DFT results

- substitutional fluorine impurity (F_O) in amorphous In-Ga-Zn-O of composition In:Ga:Zn = 4:1:1, mean over sites: HISS (remark: a learned potential made the glass; not checked against measurements; a lower hop is often missed; one hop doesn't show how mobile it is) lowest F hopping barrier, q = +1 1.71 eV
- fluorine interstitial (F_i) in a-In-Ga-Zn-O with In:Ga:Zn = 1:1:4, mean over sites: hybrid DFT (HSE06) (remark: a learned potential made the glass; not checked against measurements; a lower hop is often missed; one hop doesn't show how mobile it is) lowest F hopping barrier, q = -1 0.80 eV